First-principles data

β-MoGe2 in I4/mmm, -0.8% strain applied along the [001] axis | r²SCAN | density of electronic states g(E) within roughly 0.2 eV on either side of the Fermi level 0.138 states/eV per atom | strain energy per atom 0.990 meV per atom | uniaxial stress (tension positive) -2.872 GPa
tetragonal BiOBr in P4/nmm | r²SCAN | theoretical density 7.728 g cm⁻³ | mean NN distance 2.618 Å | lattice constant a 3.930 Å | c-axis lattice parameter 8.483 Å | Bi-site bond length averaged over the 4 nearest neighbours 2.329 Å [measured: density 8.08 g/cm³ (tetragonal, 298 K), a = 3.915, c = 8.076 Å (tetragonal)]
Re2GaC in R3m | RPA@r2SCAN | enthalpy of formation 0.31 eV per atom
In3BP4 in Pmm2 | PET-MAD-S 1.6 (machine-learned potential) | polycrystalline shear modulus in the Voigt-Reuss-Hill approximation 40.72 GPa | modulus of elasticity (Hill average) 103.9 GPa | Voigt-Reuss-Hill Poisson ratio ν_VRH 0.276 | polycrystalline P-wave velocity 5.341 km s⁻¹ | polycrystalline transverse sound velocity 2.969 km s⁻¹ | Debye characteristic temperature from elastic data 353.9 K
Fe5Si in C2/m | SevenNet-l3i5 (machine-learned potential) | volume 11.1 A^3/atom
AgVF6 in C2/m, +1% uniaxial strain along [010] | HSE06 | calculated bandgap 2.12 eV
GeSn2 in P3m1, +3% strain applied along the [0001] axis | r²SCAN | mean ε_trans -0.619 %
BeZn3STe3 in R3m | HSE06 | calculated direct band gap 1.622 eV